Computed values

The reaction Ru(EtCp)* + H2 → RuH* + EtCpH on amorphous SiO2 with 4.1 OH per nm², carrying the product of O-H* + Ru(EtCp)(dmpd) → O-Ru(EtCp)* + Hdmpd (in-plane cell area 1.45 nm², pressure of the gas 10 Pa) was studied in transition-state theory on optB88-vdW//r2SCAN+rVV10 (remark: not checked against measurements; a structure isn't fully relaxed; one patch of a glass that a learned potential made; the precursor's own reaction is doubtful; the product can fall back, so it assumes a further step that takes 1 s; the reference surface isn't in its lowest form; the reference surface relaxed to a lower form; the saddle may be that of another motion; the slab has a lower form; with estimated vibrations), where its log10 of the net rate per site in s⁻¹, ignoring competing reactions (150 °C) equals -12.2, its log10 of the net rate per site in s⁻¹, ignoring competing reactions (250 °C) equals -12.1, its log10 of the net rate per site in s⁻¹, ignoring competing reactions (350 °C) equals -12.1 and its log10 of the net rate per site in s⁻¹, ignoring competing reactions (450 °C) equals -12.0.
Within r2SCAN+rVV10, one Ni atom on a free-standing GaSe monolayer missing one Se atom from its upper face (at the site where it settles coming from above) is found to have a Bader charge of Ni of -0.24 e, a Hirshfeld moment of Ni of 0.00 μB, a net spin moment of 0 μB and a shortest Ni-Ga distance of 2.32 Å.
Within r2SCAN+rVV10, Zn and Si co-doped wurtzite GaN (25% and 25% of cation sites, respectively) (stress-free, Ga<sub>24</sub>Zn<sub>12</sub>Si<sub>12</sub>N<sub>48</sub> SQS supercell, one configuration) (remark: not checked against measurements) is found to have a static permittivity perpendicular to c (at fixed strain) of 10.05 and a static permittivity along c (at fixed strain) of 10.76.
Within LAK on r2SCAN geometries, an O atom (bonded to 1 In, 1 Ga and 1 Zn; 2.97 Å from the defect) at interstitial H (charge -1; as a hydroxyl; nearest metals Zn at 2.5 Å, Zn at 2.5 Å, Ga at 2.7 Å, In at 2.9 Å and Ga at 3.0 Å) in amorphous-phase InGaZnO<sub>4</sub> (remark: such values missed their lab check; a learned potential made the glass; it may ionize in a larger cell; metals trap two of the electrons, and in HSE06 such forms are almost never as stable as charge +1) is found to have a quadrupole coupling C_Q of ¹⁷O of 4.70 MHz.
Within PBEsol ΔSCF on r2SCAN+rVV10 geometries, a surface Zr atom (bonded to 5 F and 4 O; 2.1 Å below the surface's top heavy atom; one of 3 alike) of monoclinic ZrO<sub>2</sub> (-111) surface after fluorination (18.0 × 10¹⁴ F atoms/cm²) (remark: its lab check passed, but had no case like this; the surface is metastable, as it has a lower form; less sure for a transition metal in a compound) is found to have a core-level Zr 3d5/2 binding-energy shift (relative to the substrate's own line) of 1.28 eV.
the reaction Ru(chd)(CO)2* → Ru(CO)2* + chd* on Al-terminated RuAl(100) (chd: 1,3-cyclohexadiene) was studied in RPBE//rev-vdW-DF2 (remark: no saddle was found on the path), where its energy of the proposed path's top above the adsorbed reactant equals 0.61 eV.
Within transition-state theory on rev-vdW-DF2//r2SCAN+rVV10, the etch step (*N)2(*NH)Si(OH) + HCl(g) → (*N)2(*NH)SiCl + H2O(g) (HCl replacing OH) on β-Si3N4(0001) with 6.0 OH and 6.0 NH per nm² (1.50 nm² cell) (remark: r2SCAN+rVV10 missed its lab check on barriers; a lower path may exist; the surface is metastable, as it has a lower form) is found to have a log10 of the rate of crossing the barrier in s⁻¹ (from the gas at 1 Torr, per free site, 25 °C) of -23.5, a log10 of the rate of crossing the barrier in s⁻¹ (from the gas at 1 Torr, per free site, 250 °C) of -12.4, a log10 of the rate of crossing the barrier in s⁻¹ (from the gas at 1 Torr, per free site, 600 °C) of -6.4, a log10 of the rate constant of crossing the barrier in s⁻¹ (from the adsorbed state, 25 °C) of -18.7, a log10 of the rate constant of crossing the barrier in s⁻¹ (from the adsorbed state, 250 °C) of -5.4 and a log10 of the rate constant of crossing the barrier in s⁻¹ (from the adsorbed state, 600 °C) of 1.7.
Within r2SCAN, an O atom (bonded to 1 In and 3 Zn; 3.57 Å from the defect) at an O vacancy (charge 0; the missing O was bonded to 1 In, 1 Ga and 2 Zn; nearest metals Ga at 1.7 Å, Zn at 1.7 Å, In at 1.8 Å, Zn at 2.3 Å and In at 3.4 Å) in non-crystalline In–Ga–Zn oxide with [In]:[Ga]:[Zn] = 1:1:2 (remark: not checked against measurements; a learned potential made the glass; with the core hole its sign may differ) is found to have an initial-state O 1s binding-energy shift (relative to its element's mean in the defect-free film) of -0.12 eV and an initial-state O 1s binding-energy shift (relative to the same atom without the defect) of 0.07 eV.
Within rev-vdW-DF2, scission of HCHO* into CH<sub>2</sub>* and O* on γ-TiAl(110) terminated by Al (remark: a structure isn't fully relaxed) is found to have a C-O distance in the transition state (breaking bond) of 2.17 Å, a magnitude of the transition state's imaginary frequency (rigid slab) of 318 cm-1, a net Bader charge on the adsorbate in the transition state of -2.01 e and a zero-point correction to the forward barrier of -0.12 eV.
the gas-phase abstraction pathway from Al(CH<sub>3</sub>)<sub>3</sub> + OH to Al(CH<sub>2</sub>)(CH<sub>3</sub>)<sub>2</sub> + H<sub>2</sub>O was studied in PBE0-D3(BJ)//ωB97X-D3(BJ) (remark: the same calculation in ωB97M-V missed its lab check on activation energies; the saddle lies below the separated products), where its activation enthalpy at 298 K (from separated reactants, doublet path) equals -113.2 kJ/mol.
NHN(ads) → N<sub>2</sub>(ads) + H(ads) on the Mo(111) surface was studied in rev-vdW-DF2 (remark: not checked against measurements), where its reaction energy (each species adsorbed separately) equals -0.58 eV.
B2 PdAl (Pm-3m) (r2SCAN structure) was studied in r2SCAN, where its ballistic conductance per area (across the (001) plane) equals 0.905 ×10¹⁵ S/m², its ballistic conductance per area (across the (110) plane) equals 0.921 ×10¹⁵ S/m² and its ballistic conductance per area (across the (111) plane) equals 0.955 ×10¹⁵ S/m².
Within RPBE on rescaled rev-vdW-DF2 geometries, N in place of one Ta atom 0.6 Å below the N-terminated ε-TaN(10-11) surface (nitrogen relaxes away from the ideal site) (remark: the same calculation in rev-vdW-DF2 missed its lab check on pure metals; metastable, as the impurity lies over 1 eV lower away from the site; reference state: metastable, as a structure with a displaced host atom lies over 1 eV lower) is found to have a segregation energy (from the like site 3.7 Å deep, negative if this site is favored) of -3.88 eV.
Interstitial zinc in monoclinic arsenic triselenide (P2<sub>1</sub>/c) was studied in DD-RSH-CAM (remark: a further charge may be stable; a lower state may be missing; this method missed its lab check), where its highest stable charge equals 2 e and its lowest stable charge equals 0.00 e.
Within r2SCAN+rVV10//rev-vdW-DF2, the reaction CH3C(N)CHO* + O* → CH3C(N)CO* + OH* on Cu(111) (remark: not checked against measurements) is found to have a reaction energy (each species adsorbed separately) of 0.06 eV.
Within rev-vdW-DF2, an ordered monolayer of the thiol C11H24OS (R-SH → RS* + H*, R = 11-hydroxyundecyl, H* on a surface anion) on clean alpha-Al<sub>2</sub>O<sub>3</sub> (0001) (1-molecule cell, 5.11 molecules/nm²) (remark: not checked against measurements) is found to have a reaction energy per molecule (from the uncoated surface and the gas, negative if favourable) of -2.34 eV and a reaction energy per area (from the uncoated surface and the gas, negative if favourable) of -12.0 eV/nm².
the gas-phase reaction [ZnMeBr]2 → 2 ZnMeBr was studied in a collision-limit estimate on PBE0-D3(BJ) (remark: not checked against measurements), where its log10 of an upper bound on the high-pressure rate constant in s⁻¹ (200 °C) equals 8.7, its log10 of an upper bound on the high-pressure rate constant in s⁻¹ (300 °C) equals 10.0 and its log10 of an upper bound on the high-pressure rate constant in s⁻¹ (400 °C) equals 10.9.
A Ga atom (bonded to 4 O; 3.05 Å from the defect) at interstitial H (charge -1; as H on metal; nearest metals Ga at 1.7 Å, Ga at 2.2 Å, In at 2.3 Å, In at 2.9 Å and Ga at 3.1 Å) in amorphous In-Ga-O with In:Ga = 1:1 was studied in LAK on r2SCAN geometries (remark: such values missed their lab check; a learned potential made the glass; usually not the lowest form at this charge; includes a lasting rearrangement of the glass), where its quadrupole coupling C_Q of ⁷¹Ga equals 12.3 MHz.
a 5-atom Ru cluster on monolayer WS2 (lowest form found, unreacted with the surface) was studied in r2SCAN+rVV10 (remark: this method missed its lab check; rests on an intact structure that is metastable against reacting with the surface), where its energy to split into adsorbed clusters of 3 and 2 atoms equals 3.43 eV.
Within DD-r2SCAN, scandium on the magnesium site in magnesium oxide (Fm-3m) (global-minimum configuration found for each charge state) (remark: the supercell may bias an open shell's anisotropy; not checked against measurements) is found to have a lowest principal value of the elastic dipole (positive if it expands the crystal) (charge 0) of 5.6 eV, a middle principal value of the elastic dipole (positive if it expands the crystal) (charge 0) of 8.4 eV and a highest principal value of the elastic dipole (positive if it expands the crystal) (charge 0) of 8.4 eV.
Within HSE06 on r2SCAN geometries, an O atom (bonded to 3 Ga; 1.51 Å from the defect) at an O vacancy (charge +2; the missing O was bonded to 3 Ga; nearest metals Ga at 1.9 Å, Ga at 2.0 Å, Ga at 2.1 Å, Ga at 2.7 Å and Ga at 2.9 Å) in amorphous Ga2O3 (remark: such values missed their lab check; a learned potential made the glass) is found to have a quadrupole coupling C_Q of ¹⁷O of 5.56 MHz.
Within HSE06, near-interfacial V_O defect containing 2 added F atoms, a-HfO<sub>2</sub> on a-In<sub>2</sub>O<sub>3</sub> (1.0 Å deep in a-HfO<sub>2</sub>, measured from interface 1) (remark: one site in one model; shallow levels aren't counted) is found to have a stable charge across the gap of amorphous In2O3 of 0.00 e.
Within rev-vdW-DF2, a single germanium solute atom on a substitutional site 5.2 Å below the (110) surface of rhodium (remark: this method missed its lab check on pure metals) is found to have a substitution energy (Ge taken from solid Ge, Rh returned to solid Rh) of -0.73 eV.
The reaction Si-H + H2O → Si-OH + H2 of one molecule with one Si-H bond in hydrogenated a-SiCN containing 21 atom % H (Si<sub>46</sub>N<sub>32</sub>C<sub>26</sub>H<sub>28</sub> supercell) (for cleavage of one typical Si–H bond of length 1.48 Å, Si center bound to 1 H, 1 N and 2 C, departing H bound to 1 Si) was studied in r2SCAN+rVV10 (remark: this method missed its lab check on reaction energies; the glass is a bond-switching model; this glass's gap and easiest reactions may be those of defects), where its free energy of reaction (each gas at 1 bar, with the by-product removed to the gas, 25 °C) equals -0.88 eV, its free energy of reaction (each gas at 1 bar, with the by-product removed to the gas, 400 °C) equals -0.75 eV and its free energy of reaction (each gas at 1 bar, with the by-product removed to the gas, 900 °C) equals -0.62 eV.
Within scalar-relativistic PBE0, a two-atom system of uncharged K and Bi in free space (vs. E<sub>cm</sub>, classical scattering on the repulsive part of V(r), lowest state found) (remark: not checked against measurements) is found to have a momentum-transfer cross section (at 100 eV) of 5.15 Å², a momentum-transfer cross section (at 300 eV) of 3.09 Å², a momentum-transfer cross section (at 1000 eV) of 1.62 Å² and a momentum-transfer cross section (at 3000 eV) of 0.831 Å².
the gas-phase dissociation SiF2Br → SiF2 + Br was studied in PBE0-D3(BJ)//ωB97X-D3(BJ) (remark: not checked against measurements), where its bond dissociation energy at 0 K equals 2.12 eV.
Within r2SCAN, Na on Hf's site in monoclinic HfO2 (P21/c) (charge -3, atom: O with 2 Hf at 1.94 to 2.02 Å and 1 Na at 2.21 Å, 2.2 Å from the defect) is found to have a Bader charge of O (ground state) of -1.26 e and a change in the Bader charge of O (from the perfect crystal) of 0.04 e.
Within PBE0-D3(BJ)//ωB97X-D3(BJ), the gas-phase dissociative ionization e⁻ + GaBr3(PMe3) → GaBr3 + PMe3⁺ + 2 e⁻ (remark: not checked against measurements) is found to have a thermochemical threshold energy at 0 K of 9.21 eV.
An In atom (with a share of the trapped electrons; neighbours O at 2.10, 2.13, 2.21 and 2.21 Å; nearest metal In at 3.11 Å; 4.67 Å from the defect) at interstitial H (charge -1; as a hydroxyl; nearest metals In at 2.5 Å, In at 2.5 Å, In at 2.8 Å, In at 3.0 Å and In at 3.1 Å) in amorphous In-Ga-O with In:Ga = 3:1 was studied in HSE06 ΔSCF on r2SCAN geometries (remark: not checked against measurements; a learned potential made the glass; it may ionize in a larger cell; metals trap two of the electrons, and in HSE06 such forms are almost never as stable as charge +1; includes a lasting rearrangement of the glass; without the cell's charged background, about 0.2 eV higher per unit of positive charge), where its core-level In 3d binding-energy shift (relative to its element's mean in the defect-free film) equals -0.19 eV.
an Pt adatom on Pt(110) was studied in transition-state theory on PBEsol (remark: the same calculation in r2SCAN+rVV10 missed its lab check on barriers), where its rate per path of hopping in the second easiest direction (25 °C) equals 1.1e-18 s⁻¹, its rate per path of hopping in the second easiest direction (100 °C) equals 1.3e-12 s⁻¹, its rate per path of hopping in the second easiest direction (250 °C) equals 1.2e-05 s⁻¹ and its rate per path of hopping in the second easiest direction (400 °C) equals 0.085 s⁻¹.
the gas-phase reaction C2H6 → C2H5 + H was studied in ωB97M-V//PBE0-D3(BJ) (remark: not checked against measurements), where its reaction enthalpy at 298 K equals 421.2 kJ/mol.
a 3-layer stack of GaSe in AbbA CaaC AbbA stacking (sites lettered from the bottom, anions in capitals) was studied in r2SCAN+rVV10 (remark: not checked against measurements), where its mean electrostatic potential at layer 2's atoms minus layer 1's (from the bottom) equals 25.5 mV, its electron transfer upward from layer 1 to layer 2 equals -0.73 ×10¹² cm⁻², its mean electrostatic potential at layer 3's atoms minus layer 2's (from the bottom) equals -25.5 mV and its electron transfer upward from layer 2 to layer 3 equals 0.73 ×10¹² cm⁻².